r2SCAN+U run on LiNiPO4 (Cmcm) finished: density ρ = 3.99 g/cm3, formation energy with respect to competing phases = -28 meV/atom
r²SCAN run on Na3AgCoO4 (sodium silver cobalt oxide) (#1) finished: volume per atom = 14.6 Å^3/atom
HSE06 run on KLi2As (potassium lithium arsenide) (#166) finished: computed minimum direct band gap = 1.13 eV
r2SCAN+U run on Fe3Mo2O10 (P-1) finished: density ρ = 4.24 g/cm3, formation energy with respect to competing phases = 55 meV/atom